Simulation summary

compound, space group, theory, remark, ΔHf [eV/atom]
RbHgP (rubidium mercury phosphide), #129, rSCAN, doubtful: it includes the strain energy of another functional's geometry, -0.2
Ti6RuAlC4 (titanium ruthenium aluminum carbide), #187, HSE06, doubtful: it includes the strain energy of another functional's geometry, -0.9
intermetallic Zr2ZnAl, #123, HSE06, doubtful: it includes the strain energy of another functional's geometry, -0.4
HfZr3Ge4 (hafnium zirconium germanide), #8, PET-OMAD-S (machine-learned potential), -, -0.9
intermetallic BaSrIn, #216, AM05, -, -0.2
AuCrO2 (gold chromium oxide), #166, PBEsol, not the ground state, -1.3
SrCd2SnSi (strontium cadmium tin silicide), #107, SCAN+rVV10, -, -0.3
Mg2PtAg, P4/mmm, PBEsol, -, -0.5
CsLuSe2 (cesium lutetium selenide), #194, PBEsol, -, -1.7
Ca2LuWO6 (calcium lutetium tungsten oxide), #12, r2SCAN+D3(BJ)-ATM, -, -3.1
AlRh2NiC, P4/mmm, LDA, -, -0.3
InAlPAs, #115, r2SCAN+D3(BJ), -, -0.5